Calculated properties

RPBE predicts that Mo replacing Si at the (101) twin boundary in NiSi with the MnP structure (one solute per 1.01 nm² of boundary area) (remark: not checked against measurements) has a segregation energy from a substitutional site in bulk NiSi (negative if bound) (most stable site) of -1.10 eV.